Simulation summary

formula; system; theory; result
cubic diamond (C); Mg at a substitutional site neighboring Si at a substitutional site, charge -1, spin 1/2, about Cs symmetry, nucleus: C with 4 C at 1.55 to 1.58 Å, 2.56 Å from the atom with the most spin, mean of 2 alike; DFT-HSE06; "isotropic ¹³C hyperfine coupling constant 17.1 MHz; ¹³C anisotropic hyperfine parameter b (A∥ = a + 2b) 1.51 MHz; local spin population from Voronoi analysis 0.012 electrons; site-projected net spin of s character (PAW sphere) 0.002 electrons; p-orbital spin population in the atom's PAW sphere 0.007 electrons"
4H-SiC; Mo atom occupying a Si lattice site, 4H polytype, charge 0, spin 1, on the quasi-cubic site of Si, about C3v symmetry, nucleus: C with 4 Si at 1.88 to 1.89 Å, 4.35 Å from the atom with the most spin, mean of 6 alike; PBEsol on HSE06 geometries; "isotropic ¹³C hyperfine coupling constant 1.92 MHz; ¹³C anisotropic hyperfine parameter b (A∥ = a + 2b) 0.33 MHz; local spin population from Voronoi analysis 0.004 electrons"